First-principles data

Q: What does DFT (r2SCAN) give for Mg5RhPd5Pb (116) in I-4m2 (remark: on (116), nearest to Rh)?
A: The ΔE‡_diss(H2S*, r²SCAN) is 0.28 eV and the r²SCAN transition state energy for dissociative chemisorption of H2S is -0.6 eV.